Calculated properties

MoTaSe4 [P-6m2, #187] by LDA -> density of states within about 0.4 eV of the Fermi level 0.366 states/eV per atom
PdIrCo4Pt2 [P2/c], 2 + 2 superlattice by PBEsol -> density of states within about 0.4 eV of the Fermi level 1.169 states/eV per atom, spin polarisation near the Fermi level -49.77 %, largest spin moment on one atom 1.864 μB
alpha-zirconium [P63/mmc, #194] by PBE -> density of states within about 0.4 eV of the Fermi level 1.118 states/eV per atom
BaSrPt2Al2 [Pmm2], 1 + 1 superlattice by PBEsol -> density of states within about 0.4 eV of the Fermi level 0.674 states/eV per atom
hexagonal close-packed cadmium by r2SCAN+D3(BJ) -> density of states within about 0.4 eV of the Fermi level 0.216 states/eV per atom
strontium subnitride (Sr2N) [R-3m, #166] by PBEsol -> density of states within about 0.4 eV of the Fermi level 0.338 states/eV per atom
InAlNAs [Pmm2, #25] by PBE+D3(BJ) -> density of states within about 0.4 eV of the Fermi level 0.261 states/eV per atom
Ta2NbVC2 [P3m1, #156], 1 + 1 superlattice by revPBE -> density of states within about 0.4 eV of the Fermi level 0.448 states/eV per atom
cubic SrTaO3 by PBEsol (remark: doubtful) -> density of states within about 0.4 eV of the Fermi level 0.222 states/eV per atom
Ta2MoWN4 [P-6m2, #187], 1 + 1 superlattice by rSCAN -> density of states within about 0.4 eV of the Fermi level 0.415 states/eV per atom
PdRuFe4 [Cmme, #67], 2 + 2 superlattice by RPBE -> density of states within about 0.4 eV of the Fermi level 0.921 states/eV per atom, spin polarisation near the Fermi level -18.42 %, largest spin moment on one atom 2.815 μB
Sn4S3Se4Te [P3m1, #156] by r2SCAN+D3(BJ) -> density of states within about 0.4 eV of the Fermi level 0.112 states/eV per atom